First-principles data

compound, space group, system, theory, share of the heat-carrying phonons' scattering that is by four-phonon collisions at 300 K by the Boltzmann equation in HSE06 [%], free path beyond which half of the heat is carried at 300 K by the Boltzmann equation in HSE06 [nm]
MgCoCr4O8, F-43m, temperature: 300, HSE06 hybrid DFT, 3.0, 256.2